added hydrogen atom in amorphous WSi₂, mean of the per-cell values by r²SCAN (remark: not checked against measurements; a cell of the glass isn't fully settled; the chain of hops may not join up in DFT; a learned potential made the glass) => zero-point correction to the activation energy of permeation (from H2 gas) 0.03 eV, zero-point correction to the activation energy of diffusion -0.02 eV
added chlorine atom in amorphous WN, mean of the per-cell values by r²SCAN (remark: not checked against measurements; leaves out a cell with no converged saddle; a learned potential made the glass) => zero-point correction to the activation energy of permeation (from Cl2 gas) 0.03 eV
added oxygen atom in amorphous Ir₄₅Ta₅₅, mean of the per-cell values by r²SCAN (remark: not checked against measurements; a learned potential made the glass) => zero-point correction to the activation energy of permeation (from triplet O2 gas) 0.02 eV
added oxygen atom in amorphous WN, mean of the per-cell values by r²SCAN (remark: not checked against measurements; one hop may have a higher saddle; an unconverged hop may be higher; leaves out a cell with no converged saddle; a learned potential made the glass) => zero-point correction to the activation energy of permeation (from triplet O2 gas) 0.02 eV